Relaxed structures from a DFT study of Sn on Zr's site at the prismatic ⟨a⟩ edge dislocation in Zr (P63/mmc)

They can include metastable forms and reference structures, such as a clean host or a free molecule. Learned potentials proposed many of the starting structures, and made any amorphous part.

The defect in the dipole's cell (SnZr647), relaxed in PBEsol with the first 418 atoms held:
648
Lattice="42.8226 0 0 1.4974 33.2304 0 0 0 10.2462" pbc="T T T"
Zr 25.672 1.623 0.001
Zr 28.947 1.563 0.002
Zr 22.397 1.718 0.001
Zr 19.105 1.843 0.001
Zr 42.098 1.768 0.001
Zr 2.595 1.905 0.001
Zr 5.899 1.98 0.001
Zr 9.207 1.999 0
Zr 12.515 1.992 0
Zr 15.815 1.95 0.001
Zr 27.325 4.314 0.002
Zr 30.59 4.271 0.002
Zr 33.858 4.281 0.002
Zr 37.131 4.336 0.002
Zr 24.057 4.397 0.002
Zr 40.414 4.427 0.001
Zr 20.778 4.509 0.001
Zr 0.894 4.551 0.001
Zr 17.471 4.646 0.001
Zr 4.231 4.682 0.001
Zr 7.544 4.727 0
Zr 10.853 4.735 0
Zr 14.162 4.714 0.001
Zr 28.981 7.032 0.002
Zr 32.212 7.011 0.002
Zr 35.45 7.041 0.002
Zr 25.745 7.098 0.002
Zr 38.702 7.116 0.001
Zr 22.488 7.199 0.002
Zr 41.988 7.227 0.001
Zr 19.185 7.325 0.002
Zr 2.51 7.369 0
Zr 5.886 7.537 -0.001
Zr 15.815 7.493 0.002
Zr 9.193 7.571 0
Zr 12.492 7.559 0
Zr 27.467 9.833 0.002
Zr 30.615 9.784 0.002
Zr 33.768 9.786 0.002
Zr 36.917 9.84 0.002
Zr 24.33 9.92 0.002
Zr 40.05 9.937 0.001
Zr 21.213 10.041 0.002
Zr 43.151 10.082 0
Zr 18.153 10.219 0.001
Zr 3.355 10.304 0
Zr 6.324 10.525 0
Zr 15.158 10.459 0
Zr 9.267 10.57 -0.001
Zr 12.204 10.558 0.001
Zr 29.077 12.608 0.002
Zr 25.98 12.685 0.002
Zr 22.896 12.801 0.002
Zr 19.847 12.976 0.001
Zr 4.687 13.236 0
Zr 16.818 13.181 0.001
Zr 7.727 13.33 0
Zr 10.751 13.344 0
Zr 13.777 13.309 0.001
Zr 24.507 15.57 0.001
Zr 21.46 15.733 0.001
Zr 18.414 15.911 0.001
Zr 15.351 16.044 0
Zr 6.154 16.076 0
Zr 9.221 16.135 0
Zr 12.281 16.124 0
Zr 23.054 18.491 0.001
Zr 19.999 18.65 0.001
Zr 16.923 18.771 0
Zr 7.654 18.88 0
Zr 10.747 18.906 0
Zr 13.839 18.861 0
Zr 21.606 21.376 0
Zr 18.519 21.497 0
Zr 12.302 21.647 0
Zr 15.416 21.59 0
Zr 9.18 21.653 0
Zr 23.232 24.093 0
Zr 20.145 24.205 0
Zr 17.028 24.303 0
Zr 7.579 24.374 0
Zr 10.735 24.395 0
Zr 13.888 24.37 0
Zr 22.065 26.892 0
Zr 18.805 26.991 0
Zr 5.873 27.066 0.001
Zr 9.109 27.109 0
Zr 12.341 27.111 0
Zr 15.57 27.069 0
Zr 23.828 29.511 0.001
Zr 20.538 29.638 0
Zr 17.263 29.738 0
Zr 7.441 29.791 0
Zr 10.717 29.817 0
Zr 13.992 29.8 0
Zr 25.501 32.178 0.001
Zr 22.217 32.285 0.001
Zr 2.478 32.367 0.001
Zr 18.929 32.405 0.001
Zr 5.774 32.464 0.001
Zr 9.064 32.509 0
Zr 12.359 32.514 0
Zr 15.648 32.483 0.001
Zr 27.29 0.741 2.563
Zr 24.01 0.812 2.562
Zr 20.722 0.927 2.562
Zr 0.959 1.019 2.562
Zr 17.437 1.04 2.562
Zr 4.252 1.104 2.562
Zr 7.548 1.144 2.562
Zr 10.858 1.146 2.562
Zr 14.158 1.115 2.562
Zr 28.945 3.427 2.563
Zr 32.221 3.416 2.563
Zr 35.497 3.45 2.563
Zr 25.674 3.481 2.563
Zr 38.778 3.525 2.563
Zr 22.4 3.577 2.563
Zr 42.074 3.641 2.563
Zr 19.111 3.702 2.562
Zr 2.565 3.772 2.562
Zr 5.868 3.815 2.562
Zr 9.192 3.811 2.562
Zr 12.52 3.81 2.562
Zr 15.829 3.793 2.562
Zr 30.59 6.118 2.563
Zr 33.822 6.127 2.563
Zr 24.126 6.227 2.563
Zr 27.36 6.154 2.563
Zr 37.06 6.177 2.563
Zr 20.871 6.325 2.563
Zr 40.314 6.259 2.563
Zr 0.78 6.364 2.562
Zr 4.149 6.444 2.561
Zr 7.514 6.436 2.561
Zr 10.855 6.436 2.562
Zr 14.204 6.439 2.563
Zr 17.565 6.43 2.563
Zr 32.183 8.837 2.564
Zr 25.886 8.916 2.563
Zr 29.029 8.854 2.564
Zr 35.339 8.866 2.564
Zr 38.481 8.937 2.563
Zr 22.765 9.011 2.563
Zr 41.598 9.038 2.562
Zr 19.672 9.122 2.563
Zr 1.852 9.156 2.561
Zr 7.788 9.242 2.561
Zr 10.742 9.245 2.56
Zr 13.693 9.245 2.559
Zr 4.849 9.253 2.56
Zr 16.643 9.253 2.563
Zr 27.494 11.63 2.563
Zr 30.61 11.58 2.564
Zr 24.39 11.719 2.563
Zr 21.299 11.835 2.563
Zr 43.042 11.869 2.562
Zr 3.256 12.031 2.561
Zr 18.245 11.991 2.562
Zr 6.252 12.135 2.561
Zr 9.245 12.12 2.561
Zr 12.247 12.128 2.562
Zr 15.234 12.129 2.562
Zr 25.983 14.445 2.563
Zr 22.905 14.56 2.562
Zr 19.847 14.716 2.562
Zr 4.686 14.91 2.562
Zr 16.806 14.877 2.562
Zr 7.721 14.977 2.562
Zr 10.741 14.984 2.562
Zr 13.764 14.97 2.562
Zr 24.488 17.296 2.563
Zr 21.44 17.472 2.562
Zr 18.396 17.64 2.562
Zr 6.146 17.778 2.561
Zr 9.209 17.829 2.561
Zr 12.265 17.821 2.561
Zr 15.333 17.754 2.562
Zr 23.052 20.226 2.562
Zr 20.008 20.408 2.561
Zr 16.929 20.532 2.562
Zr 7.631 20.631 2.562
Zr 13.832 20.615 2.561
Zr 10.731 20.654 2.562
Zr 21.695 23.168 2.561
Zr 18.584 23.295 2.561
Zr 12.303 23.443 2.561
Zr 15.45 23.387 2.561
Zr 9.15 23.45 2.561
Zr 23.76 25.888 2.561
Zr 20.449 26.014 2.561
Zr 17.187 26.119 2.561
Zr 7.483 26.199 2.562
Zr 10.718 26.221 2.562
Zr 13.95 26.192 2.561
Zr 22.161 28.705 2.562
Zr 18.88 28.819 2.561
Zr 5.808 28.908 2.562
Zr 15.611 28.906 2.561
Zr 9.079 28.956 2.562
Zr 12.346 28.957 2.561
Zr 27.125 31.271 2.563
Zr 23.836 31.37 2.562
Zr 20.542 31.496 2.562
Zr 4.143 31.59 2.562
Zr 17.265 31.596 2.562
Zr 7.425 31.656 2.562
Zr 10.708 31.683 2.562
Zr 13.991 31.662 2.562
Zr 25.672 1.623 5.125
Zr 28.947 1.563 5.125
Zr 22.397 1.718 5.124
Zr 19.105 1.843 5.124
Zr 42.098 1.768 5.124
Zr 2.595 1.905 5.124
Zr 5.899 1.98 5.124
Zr 9.207 1.999 5.123
Zr 12.515 1.992 5.123
Zr 15.815 1.95 5.124
Zr 27.325 4.314 5.125
Zr 30.59 4.271 5.125
Zr 33.857 4.28 5.125
Zr 37.131 4.336 5.125
Zr 24.057 4.397 5.125
Zr 40.414 4.427 5.124
Zr 20.778 4.509 5.124
Zr 0.894 4.551 5.124
Zr 17.471 4.646 5.124
Zr 4.231 4.682 5.124
Zr 7.544 4.728 5.123
Zr 10.853 4.735 5.123
Zr 14.162 4.714 5.124
Zr 28.981 7.032 5.125
Zr 32.212 7.011 5.125
Zr 35.45 7.041 5.125
Zr 25.745 7.098 5.125
Zr 38.702 7.116 5.125
Zr 22.489 7.199 5.125
Zr 41.988 7.227 5.124
Zr 19.185 7.325 5.125
Zr 2.51 7.369 5.123
Zr 5.886 7.537 5.122
Zr 15.815 7.493 5.125
Zr 9.193 7.571 5.123
Zr 12.492 7.559 5.123
Zr 27.467 9.833 5.125
Zr 30.615 9.784 5.125
Zr 33.768 9.786 5.125
Zr 36.917 9.84 5.125
Zr 24.33 9.92 5.125
Zr 40.05 9.937 5.124
Zr 21.213 10.041 5.125
Zr 43.151 10.082 5.123
Zr 18.153 10.219 5.124
Zr 3.355 10.304 5.123
Zr 6.324 10.525 5.123
Zr 15.158 10.459 5.123
Zr 9.267 10.57 5.123
Zr 12.204 10.558 5.124
Zr 29.077 12.608 5.125
Zr 25.98 12.685 5.125
Zr 22.896 12.801 5.125
Zr 19.847 12.975 5.125
Zr 4.687 13.236 5.123
Zr 16.818 13.181 5.124
Zr 7.727 13.33 5.123
Zr 10.75 13.344 5.123
Zr 13.776 13.309 5.124
Zr 24.507 15.57 5.124
Zr 21.46 15.733 5.124
Zr 18.414 15.911 5.124
Zr 15.351 16.044 5.124
Zr 6.154 16.076 5.123
Zr 9.221 16.135 5.123
Zr 12.281 16.124 5.123
Zr 23.054 18.491 5.124
Zr 19.999 18.65 5.124
Zr 16.923 18.771 5.124
Zr 7.654 18.88 5.123
Zr 10.747 18.906 5.123
Zr 13.839 18.861 5.123
Zr 21.606 21.376 5.123
Zr 18.519 21.497 5.123
Zr 12.302 21.647 5.123
Zr 15.416 21.59 5.123
Zr 9.18 21.653 5.123
Zr 23.232 24.093 5.123
Zr 20.145 24.205 5.123
Zr 17.028 24.303 5.123
Zr 7.579 24.374 5.123
Zr 10.735 24.395 5.123
Zr 13.888 24.37 5.123
Zr 22.065 26.892 5.123
Zr 18.805 26.991 5.123
Zr 5.873 27.066 5.124
Zr 9.109 27.109 5.123
Zr 12.341 27.111 5.123
Zr 15.57 27.069 5.123
Zr 23.828 29.511 5.124
Zr 20.538 29.638 5.123
Zr 17.263 29.738 5.123
Zr 7.441 29.791 5.123
Zr 10.717 29.817 5.123
Zr 13.992 29.8 5.123
Zr 25.501 32.178 5.124
Zr 22.217 32.285 5.124
Zr 2.478 32.367 5.124
Zr 18.929 32.405 5.124
Zr 5.774 32.464 5.124
Zr 9.064 32.509 5.124
Zr 12.359 32.514 5.123
Zr 15.648 32.483 5.124
Zr 27.29 0.741 7.686
Zr 24.01 0.812 7.685
Zr 20.722 0.927 7.685
Zr 0.959 1.019 7.685
Zr 17.437 1.04 7.685
Zr 4.252 1.104 7.685
Zr 7.547 1.144 7.685
Zr 10.857 1.146 7.685
Zr 14.158 1.115 7.685
Zr 28.945 3.427 7.686
Zr 32.221 3.416 7.686
Zr 35.497 3.45 7.686
Zr 25.674 3.481 7.686
Zr 38.778 3.526 7.686
Zr 22.4 3.577 7.686
Zr 42.074 3.641 7.686
Zr 19.111 3.702 7.685
Zr 2.565 3.772 7.686
Zr 5.868 3.815 7.685
Zr 9.192 3.811 7.685
Zr 12.52 3.81 7.685
Zr 15.829 3.793 7.685
Zr 30.59 6.118 7.686
Zr 33.822 6.127 7.686
Zr 24.126 6.227 7.686
Zr 27.36 6.154 7.686
Zr 37.06 6.177 7.686
Zr 20.871 6.325 7.686
Zr 40.314 6.259 7.686
Zr 0.78 6.364 7.685
Zr 4.149 6.444 7.684
Zr 7.513 6.436 7.684
Zr 10.855 6.436 7.685
Zr 14.203 6.439 7.686
Zr 17.565 6.43 7.686
Zr 32.183 8.837 7.687
Zr 25.886 8.916 7.686
Zr 29.029 8.854 7.687
Zr 35.339 8.866 7.687
Zr 38.481 8.937 7.686
Zr 22.765 9.011 7.686
Zr 41.598 9.038 7.685
Zr 19.672 9.122 7.686
Zr 1.852 9.156 7.684
Zr 7.788 9.242 7.684
Zr 10.742 9.245 7.683
Zr 13.693 9.245 7.682
Zr 4.849 9.253 7.683
Zr 16.643 9.253 7.686
Zr 27.495 11.63 7.686
Zr 30.61 11.58 7.687
Zr 24.39 11.719 7.686
Zr 21.299 11.835 7.686
Zr 43.042 11.869 7.685
Zr 3.256 12.031 7.684
Zr 18.245 11.991 7.685
Zr 6.252 12.135 7.684
Zr 9.245 12.12 7.684
Zr 12.247 12.129 7.685
Zr 15.234 12.129 7.685
Zr 25.983 14.445 7.686
Zr 22.905 14.56 7.686
Zr 19.847 14.716 7.685
Zr 4.686 14.91 7.685
Zr 16.806 14.877 7.685
Zr 7.721 14.977 7.685
Zr 10.741 14.984 7.685
Zr 13.764 14.969 7.685
Zr 24.488 17.296 7.686
Zr 21.44 17.472 7.685
Zr 18.396 17.64 7.685
Zr 6.146 17.778 7.684
Zr 9.209 17.829 7.684
Zr 12.265 17.821 7.684
Zr 15.333 17.754 7.685
Zr 23.052 20.226 7.685
Zr 20.008 20.408 7.684
Zr 16.929 20.532 7.684
Zr 7.631 20.631 7.685
Zr 13.832 20.615 7.684
Zr 10.731 20.654 7.685
Zr 21.695 23.168 7.684
Zr 18.584 23.295 7.684
Zr 12.303 23.443 7.684
Zr 15.45 23.387 7.684
Zr 9.15 23.45 7.684
Zr 23.76 25.888 7.684
Zr 20.449 26.014 7.684
Zr 17.187 26.119 7.684
Zr 7.483 26.199 7.685
Zr 10.719 26.221 7.684
Zr 13.95 26.192 7.684
Zr 22.161 28.705 7.685
Zr 18.88 28.819 7.685
Zr 5.808 28.908 7.685
Zr 15.611 28.906 7.684
Zr 9.079 28.956 7.684
Zr 12.346 28.957 7.685
Zr 27.125 31.271 7.686
Zr 23.836 31.37 7.685
Zr 20.542 31.496 7.685
Zr 4.143 31.59 7.685
Zr 17.265 31.596 7.685
Zr 7.425 31.656 7.685
Zr 10.708 31.683 7.685
Zr 13.991 31.662 7.685
Zr 32.23 1.549 0.002
Zr 35.513 1.582 0.003
Zr 38.797 1.657 0.001
Zr 32.18 12.583 0.002
Zr 35.277 12.61 0.002
Zr 38.372 12.695 0.002
Zr 41.444 12.832 0.001
Zr 1.663 13.026 0
Zr 30.636 15.402 0.004
Zr 27.57 15.464 0.003
Zr 36.755 15.469 0.001
Zr 39.812 15.595 0
Zr 42.869 15.752 0.002
Zr 3.087 15.951 0.001
Zr 26.094 18.339 0.001
Zr 29.135 18.252 0
Zr 35.191 18.291 0.011
Zr 38.211 18.354 0.012
Zr 4.567 18.799 0
Zr 30.651 21.092 0.002
Zr 24.653 21.219 0.001
Zr 36.663 21.199 0.043
Zr 42.702 21.373 0.004
Zr 2.96 21.515 0
Zr 6.065 21.605 0.001
Zr 26.269 23.966 0.002
Zr 29.228 23.978 0.015
Zr 32.192 23.994 0.009
Zr 41.047 24.061 -0.001
Zr 1.309 24.212 0.003
Zr 4.435 24.311 0.003
Zr 25.37 26.79 0
Zr 28.718 26.785 -0.001
Zr 32.052 26.799 -0.001
Zr 35.393 26.782 0.004
Zr 38.778 26.818 0
Zr 42.136 26.863 0.006
Zr 2.611 26.986 0
Zr 27.105 29.43 0.001
Zr 30.408 29.421 0.001
Zr 33.737 29.417 0.001
Zr 37.064 29.421 0.006
Zr 43.679 29.6 0.002
Zr 4.158 29.721 0.001
Zr 28.776 32.111 0.001
Zr 32.077 32.083 0.002
Zr 35.387 32.089 0.002
Zr 38.686 32.135 0.002
Zr 41.987 32.238 0.001
Zr 30.58 0.719 2.563
Zr 33.875 0.73 2.563
Zr 37.171 0.782 2.563
Zr 40.469 0.887 2.563
Zr 33.732 11.585 2.563
Zr 36.85 11.643 2.563
Zr 39.956 11.739 2.562
Zr 32.167 14.334 2.563
Zr 29.071 14.36 2.563
Zr 35.253 14.365 2.563
Zr 38.343 14.457 2.562
Zr 41.415 14.584 2.562
Zr 1.653 14.737 2.562
Zr 30.623 17.106 2.562
Zr 33.686 17.109 2.562
Zr 27.555 17.177 2.563
Zr 36.753 17.192 2.561
Zr 39.827 17.309 2.562
Zr 42.879 17.473 2.562
Zr 3.092 17.663 2.562
Zr 29.133 19.915 2.562
Zr 32.163 19.87 2.562
Zr 26.088 20.038 2.562
Zr 35.195 19.971 2.562
Zr 38.22 20.064 2.562
Zr 41.265 20.181 2.561
Zr 1.474 20.422 2.563
Zr 4.54 20.559 2.562
Zr 30.754 22.671 2.562
Zr 33.719 22.657 2.562
Zr 27.773 22.758 2.562
Sn 36.619 22.881 2.563
Zr 39.539 22.861 2.563
Zr 24.759 22.984 2.562
Zr 42.571 23.176 2.563
Zr 2.855 23.314 2.562
Zr 5.999 23.405 2.562
Zr 27.114 25.725 2.561
Zr 30.422 25.675 2.562
Zr 33.667 25.682 2.563
Zr 37.056 25.819 2.563
Zr 40.382 25.83 2.563
Zr 43.766 26.024 2.563
Zr 4.228 26.132 2.562
Zr 28.773 28.51 2.562
Zr 32.071 28.509 2.563
Zr 35.379 28.529 2.563
Zr 25.47 28.571 2.562
Zr 38.737 28.596 2.563
Zr 42.034 28.683 2.563
Zr 2.524 28.821 2.562
Zr 30.419 31.241 2.563
Zr 33.729 31.24 2.563
Zr 37.043 31.271 2.563
Zr 40.361 31.35 2.563
Zr 43.666 31.477 2.562
Zr 32.229 1.548 5.125
Zr 35.513 1.581 5.124
Zr 38.797 1.657 5.126
Zr 32.18 12.583 5.125
Zr 35.277 12.61 5.123
Zr 38.372 12.695 5.123
Zr 41.444 12.832 5.123
Zr 1.663 13.027 5.123
Zr 30.636 15.402 5.122
Zr 33.704 15.421 5.128
Zr 27.57 15.464 5.124
Zr 36.755 15.469 5.123
Zr 39.813 15.595 5.125
Zr 42.869 15.752 5.122
Zr 3.087 15.95 5.123
Zr 32.152 18.225 5.129
Zr 26.094 18.339 5.124
Zr 29.136 18.252 5.125
Zr 35.191 18.291 5.111
Zr 38.211 18.353 5.111
Zr 41.273 18.473 5.129
Zr 1.493 18.671 5.125
Zr 4.567 18.799 5.122
Zr 27.664 21.093 5.125
Zr 30.652 21.092 5.122
Zr 33.626 21.065 5.14
Zr 24.653 21.22 5.124
Zr 36.663 21.197 5.083
Zr 42.702 21.373 5.121
Zr 2.96 21.515 5.125
Zr 6.065 21.605 5.124
Zr 26.269 23.966 5.122
Zr 29.229 23.978 5.11
Zr 32.191 23.993 5.117
Zr 35.118 23.972 5.15
Zr 41.047 24.062 5.128
Zr 1.309 24.212 5.123
Zr 4.435 24.311 5.122
Zr 25.37 26.79 5.123
Zr 28.719 26.785 5.124
Zr 32.052 26.799 5.125
Zr 35.393 26.783 5.124
Zr 38.777 26.819 5.127
Zr 42.136 26.863 5.12
Zr 2.612 26.986 5.126
Zr 27.105 29.43 5.124
Zr 30.408 29.421 5.125
Zr 33.736 29.417 5.125
Zr 37.065 29.422 5.12
Zr 40.384 29.485 5.128
Zr 43.68 29.6 5.124
Zr 4.158 29.721 5.124
Zr 28.776 32.111 5.125
Zr 32.076 32.084 5.124
Zr 35.387 32.089 5.124
Zr 38.686 32.135 5.125
Zr 41.987 32.238 5.124
Zr 39.687 21.16 5.151
Zr 38.09 24.039 5.181
Zr 30.58 0.717 7.686
Zr 33.876 0.728 7.686
Zr 37.166 0.781 7.686
Zr 40.469 0.885 7.686
Zr 33.731 11.582 7.686
Zr 36.851 11.637 7.686
Zr 39.958 11.736 7.685
Zr 32.164 14.334 7.686
Zr 29.07 14.36 7.686
Zr 35.254 14.358 7.686
Zr 38.345 14.448 7.685
Zr 41.417 14.582 7.686
Zr 1.653 14.737 7.685
Zr 30.625 17.099 7.686
Zr 33.703 17.116 7.685
Zr 27.553 17.173 7.686
Zr 36.753 17.165 7.685
Zr 39.81 17.304 7.685
Zr 42.877 17.466 7.685
Zr 3.093 17.66 7.685
Zr 29.125 19.915 7.685
Zr 32.153 19.882 7.685
Zr 35.213 19.926 7.684
Zr 26.085 20.035 7.685
Zr 38.202 19.995 7.685
Zr 41.276 20.191 7.684
Zr 1.477 20.422 7.685
Zr 4.542 20.556 7.685
Zr 30.714 22.665 7.685
Zr 33.645 22.666 7.686
Zr 36.601 22.744 7.684
Zr 27.762 22.762 7.685
Zr 39.566 22.9 7.685
Zr 24.758 22.985 7.685
Zr 42.586 23.161 7.686
Zr 2.864 23.318 7.686
Zr 6 23.406 7.685
Zr 27.113 25.725 7.684
Zr 30.429 25.662 7.686
Zr 33.713 25.653 7.687
Zr 37.023 25.746 7.687
Zr 40.379 25.84 7.687
Zr 43.76 26.021 7.686
Zr 4.23 26.132 7.686
Zr 28.775 28.506 7.686
Zr 32.077 28.499 7.686
Zr 35.381 28.514 7.686
Zr 25.47 28.57 7.685
Zr 38.712 28.582 7.686
Zr 42.034 28.68 7.686
Zr 2.523 28.822 7.686
Zr 30.421 31.237 7.686
Zr 33.728 31.237 7.686
Zr 37.038 31.262 7.686
Zr 40.355 31.351 7.686
Zr 43.664 31.476 7.686
Zr 33.703 15.421 10.243
Zr 32.152 18.225 10.241
Zr 41.273 18.473 10.239
Zr 1.493 18.671 10.245
Zr 27.664 21.093 10.245
Zr 33.626 21.064 10.23
Zr 39.687 21.161 10.219
Zr 35.118 23.971 10.224
Zr 38.091 24.037 10.196
Zr 40.384 29.485 10.244
